RPBE predicts that an S vacancy near the interface of an amorphous HfO2 layer on a MoS2 monolayer (1.5 Å into the monolayer MoS2 from interface 2, total charge 0, reaction: the S vacancy + H2 → 2 H on its cations) (remark: one path at one site in one model; not checked against measurements) has an E_IS relative to neutral site + H2(g) of 0.49 eV, a transition-state energy, E_TS, with the bare neutral site and H2 in the gas phase as the energy zero of 1.05 eV and a final-state energy on the reaction path, measured from the unreacted neutral site and isolated H2 of 0.22 eV.
r2SCAN+rVV10 gives a regular Ge-O bond near the interface of GeO2 on Ge(001) (1.4 Å into the amorphous GeO2 from interface 1, total charge 0, reaction: Ge-O + H2 → Ge-H + H-O) (remark: one path at one site in one model; may include a change elsewhere in the stack; not checked against measurements) an E_IS relative to neutral site + H2(g) of 0.01 eV, a transition-state energy, E_TS, with the bare neutral site and H2 in the gas phase as the energy zero of 1.53 eV and a final-state energy on the reaction path, measured from the unreacted neutral site and isolated H2 of -0.15 eV.